DFT results

Calculations on AlNaP2 (space group P2_12_12_1) with hybrid DFT (HSE06) yield a net magnetic moment μ of 0.00 μ_B/atom.
With PET-MAD, on structures that it relaxed and DFT didn't, we obtain for a (112)-oriented B4MgMo surface (space group Immm) (remark: on (112), with the saddle 0.20 eV below the gas) a MLIP activation barrier Ea for N2 dissociation from the gas phase at MLIP-optimized geometries of 0.00 eV.
With DFT (r2SCAN), we obtain for GaNiSi (space group P4/mbm) a density ρ of 6.59 g/cm^3, an E_hull (compound itself excluded from the hull) of 153 meV per atom, a cohesive energy of 4.28 eV per atom and a D(EF) of 0.34 per eV per atom.
With r²SCAN+D4, we obtain for Hf3Lu8Se18 (space group C2) a net magnetic moment μ of 0.00 μ_B/atom.
With r²SCAN+rVV10, we obtain for O17Pb15Ti (space group Pmm2) a computed bandgap of 1.53 eV.
Calculations on O26Sr27 (space group Fm-3m) with hybrid DFT (HSE06) yield a net magnetic moment μ of 0.00 μ_B/atom.
With DFT (r2SCAN), we obtain for Ba2Gd5Sb5Te2 (space group I4/mmm) a density ρ of 6.65 g/cm^3, a cohesive energy of 4.43 eV per atom and a D(EF) of 0.038 per eV per atom.
Calculations on Ag11CuF72V12 (space group P2/m) with DFT (r2SCAN) (remark: the magnetic order is undecided) yield a maximum atomic magnetic moment μ_max of 0.55 μB and a magnetisation μ0M of 0.00 T.
With hybrid DFT (HSE06), we obtain for bismuth indate (space group Pna2_1) a computed bandgap of 4.23 eV.
With DFT (r2SCAN), we obtain for the (100) surface of Hf2Ta4Rh7Sb6As (space group P1) (remark: may be polar) an E_surf of 1.65 J m⁻².
Calculations on Hg2Mo2O7 (space group P-1) with hybrid DFT (HSE06) yield a computed bandgap of 2.82 eV.
With r²SCAN+U, we obtain for Co2F2O3Te (space group Pnma) a bulk modulus B0 of 81 GPa.